compound & system & theory & remark & lower end of the band's harmonic frequency range [cm⁻¹] & highest harmonic frequency in the band [cm⁻¹] \\
\hline
(101) surface of α-cristobalite SiO$_2$ with 4.9 Q³ silanols/nm² & band of the Si-O stretch of OH bonded to Si (mixed with the bend of OH bonded to Si; motion of the slab's own bonds; 5 modes per cell) at the reacting site before the step O-H* + Hf(OEt)4 → O-Hf(OEt)3* + EtOH, cell area 1.6 nm² & r2SCAN+rVV10 & such values missed their lab check in r2SCAN+rVV10 & 891 & 957 \\